Computed values

amorphous SiO2 with a methylated surface, used as a model of SiOCH, having 2.8 Si-CH3 and 1.4 OH per square nanometer, reaction C3H9Si* + NH3 → C3H11NSi + H* at a full inhibitor layer of (dimethylamino)trimethylsilane (bound by SiMe3(NMe2) + H* → SiC3H9* + C2H7N; 0.7 per nm²), supercell area 1.45 nm², p_gas = 10 Pa by transition-state theory on HSE06-D3(BJ)//r2SCAN+rVV10 (remark: r2SCAN+rVV10 missed its lab check on layers' densities and losses; one patch of a glass that a learned potential made; the slab may have a lower form) => Arrhenius activation energy of the reaction from the adsorbed state at 250 °C 1.48 eV, log10 of the rate constant from the adsorbed state in s⁻¹ at 250 °C -4.4, base-10 logarithm of the reverse rate coefficient in s⁻¹ at 250 °C 2.3, activation energy from the local Arrhenius slope for gaseous product desorption at 250 °C 0.85 eV, log10(k_des/s⁻¹) of the gaseous product at 250 °C 9.8, log10 of the fraction of impinging molecules that react at 250 °C -16.0
amorphous Si3N4 with 4.3 NH2 and 4.3 NH per nm², reaction [C5H7O2]* + RuO4 → [C5H7O2]O2RuO2* at a full inhibitor layer of acetylacetone (enol) (bound by Hacac + NH2* → C5H7O2* + NH3; 3.4 per nm²), 1.16 nm² cell, gas at 10 Pa by transition-state theory on HSE06-D3(BJ)//r2SCAN+rVV10 (remark: not checked against measurements; its edge-sharing tetrahedra may be unusually reactive; one patch of a glass that a learned potential made; the slab has a lower form; with estimated vibrations) => Arrhenius activation energy of the reaction from the adsorbed state at 250 °C 0.13 eV, log10 of the rate constant from the adsorbed state in s⁻¹ at 250 °C 10.6, base-10 logarithm of the reverse rate coefficient in s⁻¹ at 250 °C -8.9, base-10 logarithm of the per-site forward rate in s⁻¹ at 250 °C, assuming no reverse reaction 2.2
clean (110) surface of tungsten, reaction HfCl4 → HfCl3* + Cl* at a full inhibitor layer of HCOOH (bound by HCOOH → CHO2* + ½ H2; 7.4 per nm²), supercell area 1.48 nm², p_gas = 10 Pa by transition-state theory on r2SCAN+rVV10 (remark: not checked against measurements; the inhibitors move aside, over an unknown barrier; with estimated vibrations) => Arrhenius activation energy of the reaction from the adsorbed state at 250 °C 1.23 eV, log10 of the attempt frequency for reaction from the adsorbed state in s⁻¹ at 250 °C 13.1, log10 of the rate constant from the adsorbed state in s⁻¹ at 250 °C 1.3, base-10 logarithm of the reverse rate coefficient in s⁻¹ at 250 °C 6.4, base-10 logarithm of the per-site forward rate in s⁻¹ at 250 °C, assuming no reverse reaction 1.2
clean (0001) surface of ruthenium, reaction HfCl4 → HfCl3* + Cl* at a full inhibitor layer of hexafluoroacetylacetone (enol) (bound by Hhfac → C5HO2F6* + ½ H2; 2.5 per nm²), supercell area 1.57 nm², p_gas = 10 Pa by transition-state theory on optB88-vdW//r2SCAN+rVV10 (remark: not checked against measurements; from a constrained structure, not a true saddle; the inhibitors move aside, over an unknown barrier; the top may be a constrained point on the way into the layer; with estimated vibrations) => Arrhenius activation energy of the reaction from the adsorbed state at 250 °C 0.68 eV, log10 of the rate constant from the adsorbed state in s⁻¹ at 250 °C 5.5, base-10 logarithm of the reverse rate coefficient in s⁻¹ at 250 °C 6.0, base-10 logarithm of the per-site forward rate in s⁻¹ at 250 °C, assuming no reverse reaction -3.2
amorphous Al2O3 with 7.2 F per nm², reaction F* + aniline → NHPh* + HF, 1.11 nm² cell, gas at 10 Pa by transition-state theory on r2SCAN+rVV10 (remark: this method missed its lab check on sticking probabilities; includes a rearrangement of the surface; one patch of a glass that a learned potential made; the slab has a lower form) => Arrhenius activation energy of the reaction from the adsorbed state at 250 °C 2.17 eV, log10 of the attempt frequency for reaction from the adsorbed state in s⁻¹ at 250 °C 13.0, log10 of the rate constant from the adsorbed state in s⁻¹ at 250 °C -7.9